Simulation summary

According to HSE06 hybrid DFT, oxygen vacancy near the a-Al2O3/a-InGaZnO4 interface (at a depth of 3.2 Å in amorphous Al2O3 from interface 1, 4-fold coordinated by Al) (remark: one site in one model; one charge is only metastable; the defect moves or rebonds away from this site; a lower structure may be missing; this method missed its lab check; includes rebonding) has a vertical transition level relative to the a-InGaZnO4 valence band maximum, q = +1 → +2 of 1.86 eV and a mass-weighted displacement ΔQ between charge states +2 and +1 of 11.6 amu^½ Å. According to HSE06 hybrid DFT, an O vacancy near the interface of amorphous SiO2 on amorphous InGaZnO4 (model 2) (3.4 Å into the amorphous InGaZnO4 from interface 2, at a site bonded to 1 Ga + 1 In + 1 Zn) (remark: one site in one model; a metastable level; the glass itself may hold the carrier; includes a wider rearrangement of the stack; a lower structure may be missing; this method missed its lab check; includes rebonding) has a vertical transition level relative to the a-InGaZnO4 valence band maximum, q = +1 → +2 of 1.14 eV, a relaxation energy after the vertical transition from charge +1 to +2 of 1.32 eV and a mass-weighted displacement ΔQ between charge states +2 and +1 of 6.6 amu^½ Å. According to HSE06 hybrid DFT, oxygen vacancy near the a-HfO2/a-InGaZnO4 interface (mixed Hf/In/Zn coordination (2/1/1), 0.0 Å inside a-HfO2 from interface 1) (remark: one site in one model; one charge is only metastable; includes a wider rearrangement of the stack; not converged with the cell's size; a lower structure may be missing; this method missed its lab check; includes rebonding) has a vertical transition level relative to the a-InGaZnO4 valence band maximum, q = +1 → +2 of 1.85 eV, a relaxation energy after the vertical transition from charge +1 to +2 of 2.28 eV and a mass-weighted displacement ΔQ between charge states +2 and +1 of 17.6 amu^½ Å.